Computed values

According to MACE-MPA-0 (machine-learned potential), Ga2PAs [Pmn21, #31] (+2% (001) biaxial strain, out-of-plane dimension fixed) has a frequency of the lowest Γ-point optical mode (negative values denote imaginary frequencies) of 75.48 cm⁻¹.

At the r²SCAN level, L12 Cu3Pd (+2% (111) biaxial strain, out-of-plane dimension fixed) shows a frequency of the lowest Γ-point optical mode (negative values denote imaginary frequencies) of 129.9 cm⁻¹.